| Crystal | Space group | Functional | Result |
|---|---|---|---|
| Y3Lu2P4 | C2/m | r²SCAN | net moment 0.00 μB/atom |
| WZnLuLiO6 | R3 | r²SCAN | volume 11.4 Å³/atom |